Within ωB97X-D3(BJ), gaseous InH3(NH3)⁻ (doublet, in loosely held pieces, anion of: amminetrihydridoindium) is found to have an In-H distance (min.) of 1.789 Å and an internuclear separation R(In–N) of 3.774 Å. gaseous InH(OH2)⁻ (doublet, in loosely held pieces, anion of: aquahydridoindium) was studied in ωB97X-D3(BJ), where its In-H distance (min.) equals 1.910 Å and its internuclear separation R(In–O) equals 3.721 Å.